5-atom Rh cluster adsorbed on Si(111) whose top Si atoms each carry one CH3, lowest-energy structure found, unreacted with the surface by PBEsol (remark: the same calculation in r2SCAN+rVV10 missed its lab check; may include a change of the surface itself) -> energy per atom relative to the bulk metal 2.69 eV, binding energy per atom against free atoms (positive if bound) 3.98 eV